Relaxed structures from a DFT study of Si on As's site at the Al core of the 30° Shockley partial in AlAs (F-43m)

They can include metastable forms and reference structures, such as a clean host or a free molecule. Learned potentials proposed many of the starting structures, and made any amorphous part.

The defect in the dipole's cell (Al288As287Si, net moment 1 μB), relaxed in r2SCAN:
576
Lattice="21.4726 -19.6914 0.9582 20.3661 19.6914 -0.876 0 0 16.0645" pbc="T T T"
As 12.513 9.415 -0.373
Al 14.849 10.228 -0.252
Al 28.767 10.236 -0.316
As 17.216 6.142 -0.202
As 24.185 6.131 -0.171
Al 26.495 6.949 -0.229
Al 19.542 6.952 -0.169
As 19.513 9.41 -0.185
As 26.463 9.406 -0.234
Al 21.833 10.224 -0.181
As 14.876 12.691 -0.229
Al 17.208 13.508 -0.156
Al 24.147 13.5 -0.178
As 21.946 2.855 -0.086
Al 17.287 3.687 -0.134
Al 24.258 3.673 -0.11
As 21.833 12.683 -0.147
As 17.275 15.969 -0.071
As 24.169 15.959 -0.103
Al 15.239 0.416 0.041
Al 22.072 0.398 0.039
Al 19.607 16.805 -0.046
As 12.993 -0.461 0.127
Al 26.926 -2.852 0.248
Al 13.015 -2.924 0.281
As 29.342 -6.954 0.391
As 31.689 -3.614 0.388
Al 10.743 -6.308 0.463
Al 31.673 -6.089 0.478
As 10.778 -3.896 0.47
As 8.4 -7.013 0.591
Al 6.101 -2.9 0.709
Al 34.038 -2.842 0.811
As 6.149 -0.427 0.849
Al 3.91 0.445 0.955
As 41.282 -0.423 1.059
Al 38.984 0.412 1.118
As 34.274 -0.387 1.176
As 4.235 2.888 1.204
Al 6.595 3.687 1.272
As 6.653 6.147 1.374
Al 34.575 3.774 1.459
As 34.595 6.217 1.503
As 32.269 3.057 1.645
Al 8.999 6.935 1.557
Al 11.346 10.261 1.614
As 11.44 2.819 1.666
As 13.706 6.138 1.712
Al 29.948 7.012 1.653
As 29.937 9.457 1.675
As 9.596 -0.614 1.756
Al 13.764 3.679 1.787
Al 27.719 3.689 1.833
As 20.706 6.133 1.847
As 27.657 6.15 1.774
Al 23.024 6.947 1.836
Al 16.039 6.954 1.793
As 16.021 9.414 1.769
As 22.991 9.405 1.824
Al 18.349 10.228 1.821
Al 25.305 10.22 1.782
As 25.297 12.676 1.813
As 18.457 2.861 1.896
As 25.418 2.857 1.902
Al 20.777 3.676 1.909
As 18.364 12.689 1.854
Al 20.686 13.508 1.871
Al 23.058 16.804 1.933
As 23.26 -0.42 2.048
Al 25.572 0.397 2.018
As 20.739 15.969 1.955
As 16.305 -0.415 2.104
Si 30.13 -0.433 2.054
Al 11.786 0.404 2.055
Al 18.61 0.409 2.059
Al 32.241 0.67 2.063
As 18.763 -16.816 2.197
Al 21.078 -15.985 2.163
As 21.143 -13.525 2.243
As 21.083 -3.689 2.185
Al 16.439 -2.872 2.212
Al 23.402 -2.874 2.19
Al 16.537 -12.679 2.301
Al 23.466 -12.706 2.254
As 16.535 -10.226 2.329
As 23.49 -10.247 2.283
Al 18.848 -9.416 2.284
Al 25.817 -9.431 2.328
As 18.825 -6.96 2.269
As 25.811 -6.974 2.302
Al 14.181 -6.165 2.35
Al 21.142 -6.146 2.253
As 14.139 -3.706 2.309
As 28.116 -3.694 2.285
Al 30.451 -2.81 2.348
Al 28.138 -6.144 2.374
Al 9.563 -3.015 2.396
As 30.495 -10.28 2.473
Al 11.893 -9.449 2.461
As 11.879 -7.001 2.495
As 32.838 -6.954 2.521
Al 7.239 -6.206 2.611
Al 35.179 -6.164 2.726
As 7.253 -3.755 2.667
Al 7.5 0.416 2.736
As 35.237 -3.701 2.805
Al 37.59 -2.892 2.902
As 2.841 -0.423 2.972
Al 0.55 0.42 3.029
As 37.82 -0.435 3.104
Al 35.531 0.393 3.175
As 7.818 2.825 3.265
As 35.679 2.865 3.427
Al 33.431 6.999 3.532
Al 10.188 3.592 3.607
As 10.181 6.075 3.594
As 12.513 9.413 3.646
Al 31.102 3.832 3.664
As 31.099 6.263 3.658
Al 12.511 6.938 3.698
Al 28.776 10.246 3.698
As 14.944 2.856 3.835
As 28.854 2.881 3.848
As 17.211 6.133 3.816
As 24.189 6.136 3.843
Al 19.538 6.948 3.848
Al 26.497 6.963 3.786
As 19.514 9.408 3.831
As 26.468 9.42 3.781
Al 14.846 10.233 3.766
Al 21.836 10.226 3.836
As 14.867 12.699 3.79
Al 24.162 13.509 3.838
As 21.946 2.857 3.927
Al 17.277 3.675 3.887
Al 24.255 3.676 3.901
As 21.845 12.688 3.868
Al 17.2 13.509 3.864
As 24.217 15.975 3.911
Al 22.096 0.402 4.043
Al 28.961 0.395 3.985
As 17.257 15.97 3.954
Al 19.588 16.802 3.974
As 19.795 -0.419 4.06
As 26.664 -0.422 4.078
Al 15.084 0.409 4.079
As 22.222 -16.811 4.167
Al 17.614 -15.988 4.221
Al 24.552 -15.982 4.178
As 17.608 -3.696 4.216
As 24.577 -3.698 4.222
Al 19.916 -2.874 4.184
Al 26.903 -2.869 4.249
As 12.746 -0.428 4.191
As 17.671 -13.525 4.295
As 24.625 -13.523 4.265
Al 19.986 -12.703 4.26
Al 26.959 -12.709 4.331
As 20.001 -10.243 4.29
As 26.993 -10.246 4.35
Al 15.374 -9.427 4.35
Al 22.322 -9.426 4.288
As 15.354 -6.974 4.342
As 22.305 -6.967 4.27
Al 17.663 -6.152 4.279
Al 24.631 -6.154 4.295
Al 12.957 -2.883 4.302
As 13.068 -10.251 4.438
As 29.341 -6.955 4.406
As 31.707 -3.632 4.411
Al 29.328 -9.428 4.457
Al 10.688 -6.148 4.488
Al 31.676 -6.105 4.507
As 10.644 -3.657 4.501
As 8.393 -6.992 4.607
Al 6.174 -2.899 4.721
Al 34.064 -2.877 4.815
As 6.436 -0.433 4.816
Al 4.094 0.413 4.941
Al 32.183 0.643 4.937
As 41.209 -0.424 5.088
As 34.353 -0.435 5.174
Al 38.914 0.414 5.154
As 4.266 2.87 5.212
Al 6.614 3.677 5.271
As 6.662 6.14 5.379
Al 34.562 3.748 5.454
As 34.585 6.196 5.521
As 32.263 2.985 5.621
Al 9.003 6.934 5.566
Al 11.348 10.257 5.634
As 11.396 2.789 5.707
As 13.695 6.119 5.733
Al 29.942 7.018 5.686
As 29.934 9.461 5.695
Al 13.741 3.654 5.813
Al 27.695 3.707 5.833
As 27.648 6.164 5.794
Al 16.03 6.944 5.809
As 16.018 9.407 5.782
As 22.99 9.403 5.84
Al 18.348 10.224 5.836
Al 25.304 10.216 5.801
As 25.292 12.671 5.835
As 18.463 2.861 5.91
As 25.401 2.86 5.92
Al 20.781 3.675 5.925
As 20.708 6.132 5.862
Al 23.025 6.945 5.852
As 18.366 12.685 5.866
Al 20.689 13.508 5.883
Al 23.063 16.809 5.934
As 30.225 -0.384 6.003
Al 18.624 0.407 6.043
As 20.745 15.969 5.96
As 16.326 -0.422 6.057
As 23.219 -0.426 6.083
Al 25.514 0.401 6.058
As 18.746 -16.816 6.218
Al 21.065 -15.984 6.183
As 21.075 -3.695 6.208
Al 16.439 -2.877 6.211
Al 23.393 -2.879 6.21
As 21.138 -13.524 6.261
Al 16.527 -12.69 6.318
Al 23.461 -12.699 6.272
As 23.49 -10.24 6.3
Al 18.843 -9.422 6.304
Al 25.82 -9.424 6.347
As 18.819 -6.965 6.291
As 25.818 -6.963 6.318
Al 14.184 -6.171 6.35
Al 21.136 -6.151 6.273
As 14.141 -3.714 6.286
As 28.118 -3.673 6.295
Al 30.451 -2.819 6.336
Al 11.658 0.39 6.274
As 16.529 -10.235 6.351
Al 11.892 -9.455 6.445
As 11.882 -7.008 6.442
Al 28.149 -6.137 6.389
As 30.496 -10.281 6.487
As 32.839 -6.96 6.546
Al 7.234 -6.218 6.64
Al 9.536 -3.012 6.634
As 7.231 -3.771 6.722
Al 35.176 -6.156 6.752
As 35.222 -3.689 6.848
Al 37.573 -2.879 6.927
As 2.868 -0.415 6.916
Al 0.569 0.42 6.995
Al 7.368 0.441 6.959
As 37.727 -0.415 7.144
As 9.54 -0.605 7.256
Al 35.417 0.441 7.257
As 7.78 2.86 7.303
As 35.649 2.894 7.455
Al 33.422 7.001 7.549
Al 10.166 3.61 7.638
As 10.173 6.087 7.613
Al 31.106 3.746 7.659
As 31.11 6.2 7.66
Al 12.509 6.94 7.716
As 12.514 9.413 7.664
Al 28.767 10.235 7.719
As 14.967 2.858 7.848
As 28.84 2.886 7.84
As 17.217 6.141 7.831
Al 26.491 6.954 7.812
As 19.513 9.409 7.847
As 26.461 9.41 7.802
Al 14.849 10.231 7.779
As 14.875 12.696 7.802
As 21.942 2.855 7.949
Al 17.287 3.686 7.899
Al 24.252 3.675 7.926
As 24.182 6.133 7.864
Al 19.542 6.951 7.864
Al 21.834 10.223 7.852
As 21.834 12.682 7.885
Al 17.208 13.511 7.875
Al 24.147 13.499 7.855
As 24.17 15.958 7.93
Al 29.015 0.438 7.961
As 17.272 15.973 7.959
Al 19.605 16.807 7.984
As 19.754 -0.418 8.088
As 26.719 -0.415 8.054
Al 15.24 0.416 8.075
Al 22.063 0.398 8.076
As 22.229 -16.812 8.173
Al 17.599 -15.988 8.242
Al 24.56 -15.984 8.182
As 17.589 -3.691 8.235
As 24.582 -3.693 8.236
Al 19.901 -2.873 8.203
As 12.994 -0.461 8.16
As 17.666 -13.526 8.313
As 24.628 -13.525 8.272
Al 19.981 -12.704 8.277
Al 26.964 -12.718 8.341
As 20.002 -10.244 8.307
Al 22.323 -9.425 8.306
As 22.31 -6.967 8.286
Al 24.634 -6.15 8.311
Al 17.65 -6.15 8.297
Al 13.016 -2.924 8.314
Al 26.907 -2.865 8.268
As 26.995 -10.251 8.364
Al 15.361 -9.426 8.367
As 15.337 -6.968 8.361
As 29.339 -6.956 8.423
As 31.688 -3.606 8.421
As 13.046 -10.234 8.454
Al 29.329 -9.431 8.471
Al 10.743 -6.309 8.496
Al 31.669 -6.091 8.517
As 10.778 -3.897 8.502
As 8.4 -7.014 8.625
Al 6.102 -2.901 8.742
Al 34.041 -2.824 8.854
As 6.15 -0.427 8.881
Al 3.911 0.445 8.985
As 41.262 -0.42 9.082
Al 38.956 0.412 9.137
As 34.198 -0.375 9.232
As 4.237 2.888 9.236
Al 6.596 3.688 9.304
As 6.653 6.148 9.407
Al 34.536 3.75 9.497
As 34.582 6.199 9.537
Al 9 6.936 9.589
Al 11.346 10.264 9.647
As 11.44 2.818 9.699
As 32.231 3.016 9.659
As 13.708 6.136 9.745
Al 29.953 7 9.686
As 29.938 9.448 9.705
As 9.597 -0.615 9.789
Al 13.765 3.678 9.82
As 27.66 6.144 9.808
Al 16.039 6.955 9.825
As 16.022 9.415 9.799
Al 25.304 10.221 9.818
As 25.297 12.678 9.847
As 18.458 2.861 9.931
As 25.418 2.857 9.938
Al 20.777 3.676 9.946
Al 27.72 3.683 9.876
As 20.706 6.133 9.881
Al 23.023 6.947 9.872
As 22.991 9.406 9.858
Al 18.35 10.23 9.853
As 18.364 12.691 9.885
Al 20.686 13.51 9.902
As 30.074 -0.434 9.985
As 20.739 15.971 9.984
Al 23.057 16.805 9.964
As 16.305 -0.416 10.139
As 23.254 -0.423 10.085
Al 11.787 0.404 10.088
Al 18.61 0.408 10.096
Al 25.562 0.399 10.06
As 18.752 -16.818 10.226
Al 21.069 -15.987 10.193
As 21.08 -3.692 10.218
Al 16.439 -2.873 10.245
Al 23.399 -2.877 10.226
As 21.14 -13.527 10.275
Al 16.524 -12.689 10.334
Al 23.464 -12.707 10.286
As 23.489 -10.247 10.315
Al 18.843 -9.421 10.317
As 18.822 -6.964 10.301
As 25.81 -6.971 10.334
Al 21.139 -6.149 10.286
As 14.14 -3.707 10.341
As 28.096 -3.692 10.317
Al 32.209 0.666 10.337
As 16.529 -10.234 10.362
Al 25.818 -9.431 10.361
Al 14.18 -6.167 10.382
Al 28.14 -6.149 10.408
Al 9.564 -3.016 10.428
Al 30.42 -2.837 10.358
As 30.495 -10.278 10.506
Al 11.892 -9.453 10.494
As 11.879 -7.004 10.527
As 32.839 -6.949 10.555
Al 7.239 -6.206 10.644
As 7.253 -3.755 10.7
Al 35.182 -6.159 10.759
As 35.239 -3.698 10.841
Al 7.5 0.416 10.768
Al 37.591 -2.886 10.934
As 2.837 -0.421 10.999
As 37.814 -0.43 11.13
Al 0.545 0.421 11.05
Al 35.513 0.376 11.22
As 7.819 2.825 11.298
As 35.662 2.858 11.462
Al 10.188 3.592 11.64
As 10.181 6.075 11.626
Al 33.43 6.997 11.567
Al 31.14 3.819 11.708
As 31.102 6.254 11.693
Al 12.512 6.938 11.73
As 12.514 9.412 11.677
Al 28.779 10.242 11.729
As 17.211 6.134 11.848
Al 26.502 6.959 11.82
As 26.47 9.416 11.814
Al 14.847 10.233 11.796
As 14.869 12.698 11.82
As 14.943 2.856 11.868
As 28.887 2.857 11.869
Al 17.276 3.675 11.92
Al 24.26 3.675 11.941
As 24.192 6.134 11.877
Al 19.537 6.949 11.881
As 19.514 9.409 11.863
Al 21.835 10.227 11.869
As 21.844 12.69 11.9
Al 17.202 13.51 11.895
Al 24.161 13.511 11.87
As 24.216 15.977 11.943
Al 28.996 0.378 12.034
As 21.951 2.857 11.962
As 17.259 15.971 11.984
Al 19.589 16.803 12.004
As 19.8 -0.418 12.096
As 26.691 -0.423 12.102
Al 15.084 0.408 12.113
Al 22.103 0.402 12.086
As 22.22 -16.81 12.194
Al 24.551 -15.981 12.208
As 17.609 -3.695 12.249
Al 19.917 -2.873 12.219
As 12.746 -0.429 12.224
Al 17.598 -15.992 12.251
As 17.667 -13.528 12.326
As 24.626 -13.522 12.296
Al 19.982 -12.704 12.291
As 20 -10.243 12.322
Al 22.322 -9.425 12.32
As 22.307 -6.967 12.302
Al 17.663 -6.151 12.312
Al 24.632 -6.153 12.33
As 24.577 -3.696 12.256
Al 12.957 -2.883 12.334
Al 26.902 -2.87 12.297
Al 26.959 -12.706 12.363
As 26.995 -10.242 12.382
Al 15.374 -9.427 12.382
As 15.354 -6.974 12.374
As 29.345 -6.947 12.439
As 31.705 -3.59 12.431
As 13.069 -10.252 12.47
Al 29.331 -9.423 12.489
Al 10.688 -6.149 12.519
Al 31.676 -6.079 12.53
As 10.644 -3.658 12.533
As 8.394 -6.995 12.639
Al 6.173 -2.898 12.753
As 6.433 -0.432 12.847
Al 34.083 -2.854 12.856
Al 32.279 0.661 12.933
Al 4.091 0.414 12.971
As 41.218 -0.424 13.115
Al 38.926 0.416 13.176
As 4.265 2.871 13.242
As 34.429 -0.442 13.267
Al 6.613 3.677 13.303
As 6.662 6.141 13.41
Al 34.567 3.76 13.495
As 34.595 6.207 13.555
Al 9.003 6.936 13.598
As 11.396 2.789 13.739
As 32.284 2.998 13.688
Al 29.948 7.016 13.718
As 29.936 9.46 13.727
Al 11.347 10.263 13.659
Al 13.74 3.654 13.845
As 13.694 6.119 13.765
As 27.658 6.149 13.82
Al 16.03 6.945 13.841
As 16.018 9.407 13.814
Al 25.304 10.215 13.832
As 18.463 2.862 13.943
Al 27.721 3.687 13.866
As 20.708 6.133 13.894
Al 23.026 6.946 13.884
As 22.99 9.404 13.872
Al 18.347 10.225 13.868
As 18.365 12.686 13.898
As 25.292 12.671 13.867
Al 20.688 13.509 13.915
As 30.287 -0.353 14.026
As 25.419 2.857 13.953
Al 20.781 3.676 13.958
As 20.744 15.97 13.992
Al 23.063 16.81 13.966
As 16.326 -0.421 14.09
As 23.249 -0.422 14.117
Al 18.625 0.408 14.076
Al 25.556 0.398 14.107
As 18.747 -16.813 14.243
Al 21.065 -15.982 14.211
As 21.081 -3.69 14.242
Al 16.44 -2.877 14.244
Al 23.4 -2.875 14.248
As 21.14 -13.522 14.291
Al 16.534 -12.683 14.35
Al 23.462 -12.697 14.303
As 23.493 -10.237 14.331
Al 18.847 -9.417 14.336
As 18.823 -6.961 14.324
Al 21.14 -6.147 14.306
As 14.141 -3.713 14.318
As 28.129 -3.664 14.332
Al 11.656 0.39 14.306
As 16.534 -10.229 14.383
Al 25.822 -9.42 14.379
As 25.823 -6.958 14.351
Al 14.185 -6.17 14.382
Al 28.154 -6.128 14.424
Al 30.459 -2.786 14.376
As 30.497 -10.28 14.518
Al 11.893 -9.453 14.477
As 11.882 -7.007 14.473
As 32.839 -6.953 14.567
Al 7.234 -6.218 14.671
Al 9.536 -3.012 14.665
Al 35.179 -6.162 14.783
As 7.23 -3.771 14.753
As 35.232 -3.699 14.879
As 2.87 -0.414 14.948
Al 37.581 -2.881 14.96
Al 0.572 0.421 15.026
Al 7.366 0.441 14.99
As 37.79 -0.422 15.186
As 9.539 -0.605 15.288
Al 35.503 0.445 15.288
As 7.779 2.86 15.335
As 35.675 2.902 15.486
As 10.172 6.087 15.644
Al 33.429 7.012 15.579
Al 10.165 3.61 15.67
Al 31.121 3.767 15.698
As 31.116 6.217 15.701
Al 12.507 6.942 15.746
As 14.966 2.858 15.88
As 28.862 2.889 15.877
As 19.761 -0.415 16.117
As 26.781 -0.399 16.1
Al 29.123 0.44 16.057
As 22.229 -16.81 16.203
Al 24.56 -15.983 16.213
Al 19.903 -2.87 16.235
Al 17.617 -15.981 16.274
As 17.676 -13.519 16.344
As 24.629 -13.524 16.304
Al 19.989 -12.699 16.309
As 20.007 -10.239 16.339
Al 22.327 -9.421 16.338
As 22.315 -6.962 16.318
Al 17.653 -6.146 16.329
Al 24.64 -6.143 16.345
As 17.591 -3.688 16.267
As 24.597 -3.684 16.269
Al 26.965 -12.717 16.372
As 26.996 -10.251 16.395
Al 15.366 -9.42 16.398
As 15.339 -6.963 16.393
As 13.05 -10.225 16.487
Al 29.33 -9.428 16.503
